Computed values

4H-silicon carbide, complex of magnesium at the silicon position and magnesium at the silicon position (Mg_Si–Mg_Si), energetically preferred configuration in each charge state | DD-r2SCAN (remark: the spin is unsure; not checked against measurements) | donor level (+/0) above E_v: 0.48 eV | pressure coefficient of the (+1/0) charge transition level with respect to the valence band edge: 0 meV/GPa | pressure coefficient of E_C − ε(+1/0): 3 meV/GPa
bare Cu(111), C atom (bonded to 2 H and 2 C; one of 2 alike) of intact adsorbed (1,3-cyclohexadiene)(methylcyclopentadienyl)iridium, coverage 0.67 per nm² | r2SCAN on r2SCAN+rVV10 geometries (remark: partly dissociated, with a bond stretched by over 18%) | ground-state q_Bader(C): 0.03 e
the reaction MoF6(g) + 3/2 SiHCl3(g) + 3/2 H2(g) → Mo(s) + 3/2 SiF4(g) + 9/2 HCl(g) | CCSD(T) with measured sublimation enthalpies | enthalpy of reaction at 298 K: -5.70 eV
amorphous SiOₓ with x = 1.75 (modelled as Si40O70), reaction Si-O + HBr → Si-Br + H-O of one molecule with one Si-O bond, at one 1.65 Å bond picked for a low transition state, with the attacked Si bonded to 3 O and 1 Si, and the leaving O to 2 Si at an angle of 135° to the bond | r2SCAN+rVV10 (remark: not checked against measurements; the glass is a bond-switching model) | insertion energy of the intact molecule from the gas phase to a site beside the bond in the empty glass: -0.18 eV
α-cristobalite SiO2(101) with 4.9 single silanols per nm², C atom (in C3NiO3; bonded to O and Ni; one of 3 alike) of the adsorbed product of the step Ni(CO)4 → Ni(CO)3* + CO, coverage 0.61 per nm² | r2SCAN+rVV10 (remark: the product may have lower forms) | interatomic distance between bonded C and O atoms: 1.15 Å | interatomic distance between bonded C and Ni atoms: 1.77 Å | z − z(top heavy atom of the adsorbate-free surface): 1.0 Å
C on O's site with added H near the interface of amorphous HfO2 on amorphous InGaZn4O7, 0.2 Å into the amorphous HfO2 from interface 1 | HISS (remark: one site in one model; includes a wider rearrangement of the stack; its depth differs with its charge; not checked against measurements) | H binding energy at fixed charge state q = 0 (free-atom reference, positive = bound): 1.91 eV
isolated slab with 8 metal-atom layers built from bulk ferroelectric Pca21 HfO2 in the (110) orientation, polar axis ∥ c, 1 O_ads (peroxide)/36 Å² on each face | r2SCAN+rVV10 (remark: not checked against measurements) | diagonal component of the surface stress tensor along the 5.04 Å cell edge (tension positive): -2.57 N/m | absolute in-plane shear surface stress parallel to the 5.04 Å cell edge: 0.01 N/m
monoclinic zirconium dioxide, complex of lanthanum at the zirconium position and tantalum at the zirconium position (La_Zr–Ta_Zr), charge -1, spin 1/2, about C1 symmetry, nucleus: Ta with 7 O at 1.99 to 2.25 Å, part of the defect and with the most spin | DD-PBE0 on HSE06 geometries (remark: transition-metal guests' couplings missed their lab check; the orbital term is left out, and may be large; the isotropic part lacks core polarization) | anisotropic hf constant b(¹⁸¹Ta) (defined by A∥ = a + 2b): -64.6 MHz
HCHO* → HCO* + H* on acac-precovered Ru(0001) (2.5 acac/nm²), 1.59 nm² cell, acac: acetylacetonate | optB88-vdW//rev-vdW-DF2 (remark: not checked against measurements; an adsorbed state may be short-lived) | Δ_rE for separately adsorbed species: -0.55 eV
α-aluminum oxide in R-3c, #167, complex of chlorine at the oxygen position and magnesium at the aluminum position (Cl_O–Mg_Al), charge 0, atom: Al with 5 O at 1.78 to 2.01 Å and 1 Cl at 2.12 Å, 2.1 Å from the defect | HSE06 ΔSCF on r2SCAN geometries (remark: such values missed their lab check, which had only other elements) | ΔE_B(Al 2p) relative to the perfect crystal: 0.07 eV
reaction Ni(CH2CHCH2)(Cp)* → Ni(cyclo[CCHCHCHCH])(CH2CHCH2)* + H* on Ni-terminated δ-Ni2Si(100) (axes b < a < c) precovered with 7.6 H per nm², surface cell area 1.05 nm² | optB88-vdW//rev-vdW-DF2 (remark: the same calculation in rev-vdW-DF2 missed its lab check on clean surfaces' barriers; the layer rearranges into a higher form than its reference, and a lower one may exist; DFT didn't follow the whole path; it binds differently on the clean surface) | transition-state energy relative to that on the clean surface, both referenced to the gas phase: 1.13 eV
loss of H⁺ from [TaO(C3H2O4)(OH)2(H2O)]⁻ to give [TaO(C3H2O4)(OH)3]²⁻ in aqueous solution, ligand, in any protonation state: malonate | r2SCAN-D4/SMD//B3LYP-D4 with no outer waters and a literature proton hydration energy (remark: the same calculation in ωB97M-V/SMD missed its lab check; the method's mean absolute error on like measurements is 4.0 log units) | pKa value at 25 °C: 8.2
amorphous-phase Ga2O3, Ga atom (neighbours O at 1.78, 1.79 and 1.94 Å; nearest metal Ga at 2.70 Å; 1.83 Å from the defect) with the most spin in its sphere at an O vacancy with one H 2.1 Å away (charge 0; as H on metal; the missing O was bonded to 3 Ga; the metals nearest to the vacant site are Ga at 1.1 Å, Ga at 1.8 Å, Ga at 3.0 Å, Ga at 3.5 Å and Ga at 3.7 Å) | HSE06 on r2SCAN geometries (remark: a learned potential made the glass; this form is never the stable one in HSE06) | s-orbital spin population in the atom's PAW sphere: 0.055 electrons | p-electron spin moment of the atom within its PAW sphere: 0.089 electrons | d contribution to the atomic spin moment inside the PAW sphere: 0.022 electrons
RuH2(PF3)4* → RuH2(PF3)3* + PF3* step on Al-terminated RuAl(100) already holding 1.9 CH3CH(CH2)CH3* per nm², surface cell area 1.61 nm² | r2SCAN+rVV10//rev-vdW-DF2 (remark: the same calculation in rev-vdW-DF2 missed its lab check on clean surfaces' barriers; any barrier to entering the layer is left out; further bonds break past the saddle) | transition-state energy relative to the gas-phase reactant: -0.12 eV
a single Sn adatom on Si(111), with one F on each top Si atom | rev-vdW-DF2 (remark: the same calculation in r2SCAN+rVV10 missed its lab check on metal adatoms; a lower site may have been missed; the adatom is metastable, as it's lower once it enters or rearranges the surface; an idealized termination) | adatom binding energy relative to the free atom (negative = bound): -1.034 eV
a-In–Ga–Zn–O with cation ratio In:Ga:Zn = 3:2:1, In atom (bonded to 4 O; 3.88 Å from the defect) at interstitial H (charge -1; as H on metal; nearest metals Ga at 1.5 Å, In at 2.3 Å, Ga at 3.4 Å, Ga at 3.7 Å and Zn at 3.8 Å) | LAK on r2SCAN geometries (remark: such values missed their lab check, which had only other elements; a learned potential made the glass; usually not the lowest form at this charge; includes a lasting rearrangement of the glass) | ¹¹⁵In quadrupole coupling C_Q (eQV_zz/h): -136 MHz
ZnTe (F-43m) with Li on 3.12% of the Zn sites (5.6×10²⁰ cm⁻³), periodic array of neutral dopants, at the undoped r2SCAN+rVV10 lattice | r²SCAN (remark: not checked against measurements) | change in Fermi level penetration into the valence band caused by the spin–orbit interaction (undoped host, rigid-band model, matched hole concentration): 0.132 eV
gallium(III) arsenide, gold at the gallium position (Au_Ga), defect charge of -2 | PBEsol (partly with r2SCAN force constants) + T-matrix (remark: not checked against measurements; the defect's scattering is probably a little low; a charged defect's resonance can depend on the cell's size; from a small supercell, whose images affect the defect strongly) | lowest resonant phonon-scattering frequency, sharp or broad, from the scattering phase shifts: 1.2 THz
scission of surface-bound SiF2CH3 into surface-bound CH3 and SiF2 on the Co/Si termination of CoSi2(110) | RPBE//rev-vdW-DF2 | barrier height from the adsorbed reactant to the transition state: 0.97 eV
rutile TiO2 in P42/mnm, Cr on Ti's site, net spin 0 μB at charge +2 and 1 μB at charge +1 | HSE06 (remark: a lower electronic state was found; depends on the cell's size; from an extrapolated curve; such barriers missed their lab check, and real ones can be far lower) | classical electron capture barrier at charge +2 from the configuration coordinate diagram: 1.09 eV
a bilayer of GaSe-type Ga2SSe (S-Ga-Ga-Se from the bottom) on SnS2 midway between AbC AbbA and AbC BccB stacking, sites lettered from the bottom, anions in capitals, strained to a common lattice | optB86b-vdW (remark: not checked against measurements) | potential step ΔV (upper minus lower vacuum): 310.5 mV
clean W(110), band of the Ru-C stretch of C bonded to O, Ru and two W (the lower in wavenumber of 2 such; one mode per cell) at the reacting site after the step Ru(dmbd)(CO)3 → Ru(dmbd)(CO)2* + CO* (dmbd = 2,3-dimethylbutadiene), cell area 1.1 nm² | r2SCAN+rVV10 (remark: the product may have lower forms) | mean length of the bonds involved in the stretch: 1.945 Å | Cartesian spring constant between the bonded atoms along the internuclear axis: 9.7 eV/Å² | relative weight of the specified vibration in the band: 12 %
wurtzite ZnO with Zr on 2.08% of the cation sites and compensating vacancies on 2.08% of the cation sites, stress-free, one quasi-random Zn46ZrO48 cell | HSE06 (remark: not checked against measurements) | lattice constant a: 3.270 Å | unit-cell edge c: 5.165 Å
ordered Hf0.5Zr0.5O2 in Pc, #7, complex of magnesium at the hafnium position and tungsten at the hafnium position (Mg_Hf–W_Hf), polar orthorhombic phase, Hf and Zr in alternate (001) planes, charge -2, spin 1, about C1 symmetry, nucleus: O with 1 W at 2.02 Å and 2 Zr at 2.06 to 2.16 Å, 2.02 Å from the atom with the most spin | r2SCAN on HSE06 geometries | ¹⁷O NQCC: -2.58 MHz | site spin magnetisation (Voronoi-cell integration): 0.068 electrons